When a (110) slab of Fe-Pt-Ni compound Fe5Pt4Ni (No. 47) (8.6 Å thin film) is calculated with PBEsol, the net magnetic moment is 1.67 μB/atom.